DFT results

1. monoclinic HfO2(010) between TiN(001) electrodes, Ti atom (bonded to 5 N at 2.02 to 2.20 Å and 1 F at 2.17 Å; bonded to the added F; in the electrode's outer plane) at F on O's site (2.1 Å into the monoclinic HfO2(010) from the electrode's outer plane) in a stack: r²SCAN ΔSCF (remark: atoms' shifts narrowly missed their lab check; one small model of the interface; the stack has a lower, rebuilt form; includes a wider rearrangement of the stack; atoms move off their sites) XPS binding-energy shift of Ti 2p from the same atom's defect-free value -0.11 eV
2. rutile (O2Ti), vacancy–hydrogen complex (Va(Ti)–H(i)), charge -3, atom: Ti with 6 O at 1.81 to 2.11 Å, 2.8 Å from the defect: PBEsol ΔSCF on r²SCAN geometries (remark: such values missed their lab check, which had only other elements) Ti 2p XPS chemical shift relative to the defect-free host -0.36 eV